Computed values

We ran PBEsol on Ag3InP2O8 [C2/m, #12] (remark: doubtful) and found that its hole mass (harmonic mean over directions) is 5.053 m_e.
When ordered SnTe0.25S1.75 [P3m1, #156] (-1.5% equibiaxial strain in (0001)) is calculated with r2SCAN+D3(BJ), the hole mass (harmonic mean over directions) is 0.498 m_e, the energy relative to the unstrained cell is 5.226 meV/atom and the mean in-plane stress, positive in tension is -2.338 GPa.
Measurements on unstrained ZnSiP2 (chalcopyrite, I-42d) find a band gap of 2.17 eV. When ZnSiP2 [Pna21, #33] (uniaxial [100] strain of +1.5%) is calculated with LDA, the computed band gap is 1.45 eV.
We ran SevenNet-0 (machine-learned potential) on Hf3Nb3Ge2Si [P-62m, #189] and found that its energy of formation is -0.52 eV per atom.
In experiments on UO3 (phase not stated), the band gap is 2.3 eV. We ran WC on uranium oxide (UO3) [P6/mmm, #191] and found that its computed band gap is 0.40 eV.
We ran LDA on ZrCrP [Pnma] (remark: doubtful: it includes the strain energy of another functional's geometry) and found that its energy of formation is -0.94 eV per atom.
When MnAs2O6 [P-31m, #162] is calculated with PBEsol, the net moment is 0.56 μB per atom.
When LiLa2TaO6 [P21/c] is calculated with DD-RSH-CAM, the computed band gap is 6.90 eV.